| formula | space group | case | method | remark | result |
|---|---|---|---|---|---|
| ordered Sn0.2Ge0.8 | C2/m | - | MACE-MPA-0 (machine-learned potential) | - | ΔEf 0.04 eV per atom |
| YAlIn2N4 | R-3m | - | PW91 | doubtful: the cell and its end members may not have kept one structure | mixing energy relative to YIn3N4 and YAl3N4 in the R-3m structure 78.47 meV/atom |
| YGaO3 | R32 | - | PBEsol | - | unit cell dimension a 5.395 angstrom; c lattice constant 14.25 angstrom; calculated density 5.731 g/cm3; average nearest-neighbor distance 2.062 angstrom; average distance between Y and its 6 nearest neighbours 2.257 angstrom |
| niobium metal (Nb) | - | slab cut parallel to the (111) plane, ~8 Å thick, outermost Nb replaced by Ta | r2SCAN | - | density of states within about 0.2 eV of the Fermi energy 1.218 states/eV per atom |
| Al4Se3S | P3m1 | Cl substituting for S, 1 in 4 | PBE+D3(BJ) | - | unit cell dimension a 3.692 angstrom; c lattice constant 16.12 angstrom; avg. dopant–NN distance (3 neighbors) 2.608 angstrom; relative change in volume per atom 0.385 % |
| MnBiSbTe4 | - | sheet | PBE | - | maximum local spin moment 4.428 μB |
| BiSb3Se2Te4 | Cm | - | LDA | doubtful: it includes the strain energy of another functional's geometry | ΔEf -0.20 eV per atom |
| ordered NbMo0.5W0.5S2Se2 | Pm | - | SCAN | doubtful: it includes the strain energy of another functional's geometry | ΔEf -0.87 eV per atom |